Calculated properties

[DD-PBE0 on HSE06 geometries] c-In2O3, Mo_In–O_i, charge 0, spin 1/2, on the In site with 6 O at a mean 2.19 Å, about C1 symmetry, nucleus: In with 6 O at 2.09 to 2.20 Å, 3.89 Å from the atom with the most spin (remark: the isotropic part lacks core polarization): isotropic part of the ¹¹⁵In hyperfine interaction = 68.3 MHz, anisotropic ¹¹⁵In hyperfine interaction constant b (A∥ = a + 2b) = 2.31 MHz
[DD-PBE0 on HSE06 geometries] InGaZnO₄ (indium gallium zinc oxide) in P2/m, Tc-for-Ga substitution, Ga and Zn ordered in rows, charge 0, spin 2, about Cs symmetry, nucleus: In with 6 O at 2.14 to 2.22 Å, 3.64 Å from the atom with the most spin, mean of 2 alike (remark: the isotropic part lacks core polarization): isotropic part of the ¹¹⁵In hyperfine interaction = 19.8 MHz, anisotropic ¹¹⁵In hyperfine interaction constant b (A∥ = a + 2b) = 1.02 MHz